DFT results

With DD-RSH-CAM, we obtain for a magnesium-on-hafnium substitution in 1T-HfS₂ in P3̄m1, no. 164 a Mg–S nearest-neighbour bond length for charge 0 of 2.41 Å, a Mg off-site displacement, q = 0 of 0.45 Å, a Mg–S nearest-neighbour bond length for charge -2 of 2.58 Å and a Mg off-site displacement, q = -2 of 0.00 Å. With DD-RSH-CAM, we obtain for a magnesium-on-molybdenum substitution in 3R-MoS₂ in R3m, no. 160 a Mg–S nearest-neighbour bond length for charge -3 of 2.47 Å and a Mg off-site displacement, q = -3 of 0.01 Å.